Calculations on GaAl2N3 (space group Cm, #8) (+0.75% biaxial strain in the (010) plane) with PET-OMAD-S (machine-learned potential) yield an energy relative to the unstrained structure of 1.410 meV per atom and a half-trace of the in-plane stress tensor (compression negative) of 2.815 GPa.
Calculations on Cu4CoNiSn2 (space group Amm2) (+1.2% uniaxial strain along [001]) with SevenNet-l3i5 (machine-learned potential) yield an energy relative to the unstrained structure of 0.616 meV per atom and a longitudinal stress in uniaxial tension (+) or compression (−) of 1.184 GPa.
With MACE-MPA-0 (machine-learned potential), we obtain for Cd5ZnP2BiAs (space group Amm2, #38) (-1.5% biaxial strain in the (001) plane) an energy relative to the unstrained structure of 1.994 meV per atom and a half-trace of the in-plane stress tensor (compression negative) of -0.778 GPa.
Calculations on CsBiF4 (space group R-3m, #166) (+0.75% shear strain between [0001] and [1-100]) with r2SCAN yield an energy relative to the unstrained structure of 0.076 meV per atom and a shear component of the stress tensor of 0.150 GPa.
With PBE, we obtain for CsCl-type silver fluoride (-2% biaxial strain in the (001) plane) an energy relative to the unstrained structure of 3.733 meV per atom and a half-trace of the in-plane stress tensor (compression negative) of -1.855 GPa.
With MACE-MPA-0 (machine-learned potential), we obtain for barium manganite (space group P63mc, #186) (+0.75% biaxial strain in the (0001) plane) an energy relative to the unstrained structure of 0.924 meV per atom and a half-trace of the in-plane stress tensor (compression negative) of 1.326 GPa.
With PBEsol, we obtain for Cd2MnZnTe4 (space group Cm, #8) (+3% uniaxial strain along [100], other dimensions held) (remark: doubtful) an energy relative to the unstrained structure of 5.977 meV per atom.
With SevenNet-0 (machine-learned potential), we obtain for Ba2ZrPbO6 (space group P4/mmm, #123) (+2% uniaxial strain along [001]) an energy relative to the unstrained structure of 3.758 meV per atom and a longitudinal stress in uniaxial tension (+) or compression (−) of 3.666 GPa.